DFT results

Sn2Ge2Se3Te [Pm]; PBEsol; mean electron effective mass: 0.34 electron masses
Cu2InAlO4 [R-3m]; PBEsol; mean electron effective mass: 0.53 electron masses
InGaS3 [R3c]; PBE; mean electron effective mass: 0.08 electron masses
PbHgTe2 [R3m], isolated sheet, number of layers: 1; PBE+D3(BJ); mean electron effective mass: 0.07 electron masses
Mg2BrCl3 [Cm]; RPBE+D3; mean electron effective mass: 0.44 electron masses
GeSn2S3Se3 [Cm], sheet, 1 layer; LDA; mean electron effective mass: 0.31 electron masses
MgCdZnO3 [Cm]; r2SCAN; mean electron effective mass: 0.23 electron masses
In3Ga9TeSe2S9 [P31m]; PBE+D3(BJ); mean electron effective mass: 0.17 electron masses
Mo2S2SeTe [Cm], isolated sheet, 2 layers thick; LDA (remark: doubtful); mean electron effective mass: 1.11 electron masses
SnGeSi10 [Pm]; WC (remark: doubtful: the gap is so narrow that the bands may be inverted); mean electron effective mass: 0.26 electron masses
t-sodium thioantimonate; PBE (remark: doubtful: the result may have an error that comes from the set-up or the analysis); mean electron effective mass: 0.55 electron masses
CdSnPbCl6 [P312]; LDA (VWN); mean electron effective mass: 0.36 electron masses
SnGeSi2O8 [C2]; PBE; mean electron effective mass: 0.61 electron masses
SrPbMgMoO6 [I-4]; PBE; mean electron effective mass: 1.26 electron masses
ZrSnS4 [Imma]; PBEsol (remark: doubtful: the gap is so narrow that the bands may be inverted); mean electron effective mass: 0.48 electron masses
GeTiN2O [P21]; PBEsol; mean electron effective mass: 3.11 electron masses